DFT results

Crystal	Case	Theory	Remark	Stable charge with the Fermi level at the VBM of 4H-SiC [e]	Stable charge with the Fermi level at the CBM of 4H-SiC [e]
C_Si near the nitrided SiO₂/4H-SiC(112̄0) interface	3.7 Å into the 4H-SiC from interface 1, at a site bonded to 4 C	HISS	one site in one model; shallow levels aren't counted	1	-1